Calculated properties

r²SCAN gives the interface between crystalline MoZrC2 and a-Al2O3, interfacial oxygen 7 nm⁻² (remark: a learned potential made the glass) a work function of the separated electrode of 4.881 eV. r2SCAN+rVV10 with HSE06 band edges gives CoSi2 (110)/HgCdTe2 (112) [zincblende (110)] (remark: this method failed a lab check: a barrier's change between two metals on one substrate) a ΦBn of -0.19 eV and a ΦBp of 0.62 eV. r2SCAN+rVV10 with HSE06 band edges gives the CuAlTe2 (110)/CuInSe2 (110) heterointerface a VBM of CuAlTe2 relative to CuInSe2 of 0.26 eV. r2SCAN+rVV10 gives P63/mcm Zr5Si3(10-10) on P63/mmc WS2(0001) a minimum interfacial distance of 2.56 Å and a dipole potential step across the interface of -0.83 eV. HSE predicts that substitutional Sn on the Si site at the TiSi(010)/Si(110) interface (1.59×10¹⁴ per cm²) (remark: an idealized interface; the same calculation in r2SCAN failed its lab check) has a ΔSBH for electrons (doped − undoped) of 0.08 eV. r2SCAN+rVV10 predicts that F-43m LiAlGe(110) on P-3m1 SrMg2Bi2(0001) has a work of separation of 0.87 J/m^2, a minimum interfacial distance of 2.61 Å and a dipole potential step across the interface of 0.26 eV. r2SCAN with HSE06 band edges gives Co2Si on AlGaAs2(001) (remark: this method failed a lab check: a barrier's change between two contacts on one III–V crystal; this method failed a lab check: a barrier's change between two nitrides or other such compounds on Si or Ge) a ΦBn of 0.97 eV and a ΦBp of 0.77 eV. HSE06 + spin-orbit coupling gives an InAs0.4375P0.5625/In0.1875Al0.8125As heterostructure (substrate: InP(110)) a CBM of In0.1875Al0.8125As relative to InAs0.4375P0.5625 of 0.673 eV, a VBM of InAs0.4375P0.5625 relative to In0.1875Al0.8125As of 0.192 eV, a theoretical energy gap of InAs0.4375P0.5625 of 0.919 eV and a theoretical energy gap of In0.1875Al0.8125As of 1.784 eV. r2SCAN+rVV10 with HSE06 band edges gives In (110)/AlF3 (10-14) (remark: this method failed a lab check: a barrier's change between two metals on one substrate) a ΦBn of 1.36 eV and a ΦBp of 9.39 eV. r2SCAN+rVV10 gives Pnnm PtO2(010) on I-42d CuBSe2(101) a work of separation of 1.81 J/m^2, a minimum interfacial distance of 1.31 Å and a dipole potential step across the interface of 1.98 eV. Experiment gives ZnSiAs2 (I-42d) an electronic permittivity of 10.475 (along c). r²SCAN predicts that ZnSiAs2 (I-42d) (remark: a coarse k-mesh leaves it low) has a high-frequency dielectric constant of 10.2. r2SCAN+rVV10 with HSE06 band edges predicts that ScSi (010)/NbFeSb (110) (remark: this method failed a lab check: a barrier's change between two metals on one substrate) has a ΦBn of 0.70 eV and a ΦBp of 0.56 eV.